{"compound": "Sc2AlSi2", "space_group": "P4/mbm", "system": "(110) surface, ending in half a plane of Al over Sc", "method": "r2SCAN", "surface formation energy [J m-2]": 1.48}